| crystal | symmetry | system | expt. | functional | result |
|---|---|---|---|---|---|
| manganese telluride (MnTe) | Cmc2$_1$ | [100] axis strained uniaxially by +0.8% | unstrained MnTe (NiAs type, P63/mmc): ordered moment 5 μB (for Mn) | DFT (PBEsol) | highest zone-centre vibration of the computed cell 201.1 cm⁻¹; largest spin moment on one atom 4.127 μB |
| Cd3ZnS2Se2 | P3m1 | - | - | DFT (PBEsol) | lowest optical phonon at the zone centre (negative if imaginary) 32.09 cm⁻¹; mean lattice thermal conductivity at 300 K 6.713 W/(m K); lattice thermal conductivity across the c axis at 300 K 7.044 W/(m K); lattice thermal conductivity along the c axis at 300 K 6.052 W/(m K); mean lattice thermal conductivity at 300 K with a single isotope of each element 6.904 W/(m K) |
| ordered Mg$_{0.5}$Zn$_{0.5}$Te | Pmc2$_1$ | -1.2% (100) biaxial strain | - | DFT (PBEsol) | computed band gap 1.61 eV |
| molybdenum tungsten oxide (MoWO$_3$) | R3c | - | - | r2SCAN meta-GGA | highest zone-centre vibration of the computed cell 728.4 cm⁻¹; energy of mixing from Mo2O3 and W2O3 in the R-3c structure -11.85 meV/atom |
| In$_4$Al$_2$AsSb$_5$ | P3m1 | - | - | HISS | mean electron effective mass 0.08 electron masses |
| TaNi6Cd | P4/mmm | - | - | DFT-LDA | volume 11.8 Å³ per atom |
| Hf2ZrTiN4 | Pmmm | - | - | SevenNet-l3i5 (machine-learned potential) | volume 11.3 Å³ per atom |
| intermetallic Y$_3$PdAg$_2$ | P$\bar{3}$m1 | - | - | DFT (PBEsol) | volume 22.2 Å³ per atom |